diamond cubic silicon, complex of a fluorine interstitial and an oxygen interstitial (F_i–O_i), q = +1, point group C1, approximately Cs / RPBE at r2SCAN's lattice / average O–Si bond length (2 bonds of the defect O, 64-site supercell, single k-point) 1.661 Å / shortest F–Si bond length at the defect (64-site supercell, single k-point) 1.752 Å